Simulation summary

monoclinic Nb₃Al₅As (space group #5) | hybrid DFT (HSE06) | lowest zone-center optical phonon frequency (negative if imaginary): 94.04 1/cm
hexagonal LaCu₂Al (space group #194) | PET-OMat-S (machine-learned potential) | lowest zone-center optical phonon frequency (negative if imaginary): 61.42 1/cm
rhombohedral Cd₂STe (space group #160) | DFT (PBEsol) | lowest zone-center optical phonon frequency (negative if imaginary): 32.71 1/cm | directionally averaged lattice thermal conductivity κ_L at 300 K: 4.610 W m⁻¹ K⁻¹ | 300 K lattice thermal conductivity (LTC) transverse to the c axis: 4.718 W m⁻¹ K⁻¹ | c-axis component of the lattice thermal conductivity tensor at 300 K: 4.396 W m⁻¹ K⁻¹ | average κ_L at 300 K (isotopically pure): 4.687 W m⁻¹ K⁻¹
monoclinic NaNbOCl₄ (space group #5) | HSE06+D3(BJ) | lowest zone-center optical phonon frequency (negative if imaginary): -39.85 1/cm
Cs2YbCl4 (space group I4/mmm), +1.5% biaxial strain in the (001) plane, other dimensions held | DFT (LDA) | lowest zone-center optical phonon frequency (negative if imaginary): 37.30 1/cm
orthorhombic perovskite LaYO₃, under biaxial strain of -2.4% in the (001) plane | DFT (PBEsol) | lowest zone-center optical phonon frequency (negative if imaginary): 32.39 1/cm | mean electronic dielectric constant ε_∞: 4.695 | isotropically averaged refractive index n(λ → ∞): 2.167
In2PbBr2I2 (space group C2/m) | DFT (PBEsol) | lowest zone-center optical phonon frequency (negative if imaginary): 27.69 1/cm | mean electronic dielectric constant ε_∞: 7.327 | isotropically averaged refractive index n(λ → ∞): 2.707
monoclinic Ag₂Pb₂S₃ (space group #12) | LC-ωPBE | lowest zone-center optical phonon frequency (negative if imaginary): -76.75 1/cm